DFT results

We ran r2SCAN ΔSCF on an arsenic–gallium divacancy in zinc-blende GaAs (space group F-43m, no. 216) (charge 0, atom: As with 4 Ga at 2.40 to 2.50 Å, 4.0 Å from the defect) (remark: such values missed their lab check; one k-point can split like atoms by about 0.3 eV) and found that its As 3d BE shift vs. pristine crystal is 0.31 eV, its As 3d initial-state CLS vs. defect-free bulk is 0.33 eV and its ΔE$_B$(As 3d) due to final-state effects (vs. the pristine host) is -0.02 eV. We ran r2SCAN ΔSCF on the Ga vacancy in CuAu-I ordered In$_{0.5}$Ga$_{0.5}$As (space group P-4m2, no. 115) (In and Ga in alternate (001) planes (the real alloy is mostly random), charge -3, atom: As with 1 Ga at 2.43 Å and 2 In at 2.60 Å, 2.2 Å from the defect) (remark: such values missed their lab check; one k-point can split like atoms by about 0.3 eV) and found that its As 3d BE shift vs. pristine crystal is -1.17 eV, its As 3d initial-state CLS vs. defect-free bulk is -1.12 eV and its ΔE$_B$(As 3d) due to final-state effects (vs. the pristine host) is -0.05 eV.